First-principles data

* α-cristobalite SiO2(101) surface with a single-silanol density of 4.9 nm⁻², reaction O-MoCl4* + Si2H6 → O-MoHCl3* + SiH2(SiH3)Cl (ligand swap with a co-reactant; following O-H* + MoCl5 → O-MoCl4* + HCl; the grafted Mo is bonded to one O of the surface), 1.63 nm² cell: HSE06-D3(BJ)//r²SCAN+rVV10 with a CCSD(T) cluster correction (remark: not checked against measurements) energy of adsorption before reaction, with negative values for bound states -0.39 eV, energy of the separated products relative to the separated reactants -0.05 eV, reaction energy to the adsorbed product state, referenced to the separated reactants, before desorption -0.74 eV, desorption energy of the gaseous product 0.69 eV
* clean Si(001)-2×1, strained by −3.0% in its plane, reaction PH3(g) → PH2* + H* (dissociative adsorption) at the two atoms of one dimer (bare Si and bare Si), 2.22 nm² cell: rev-vdW-DF2//r²SCAN+rVV10 (remark: not checked against measurements) energy of adsorption before reaction, with negative values for bound states -1.14 eV, reaction energy relative to the separated reactants -2.08 eV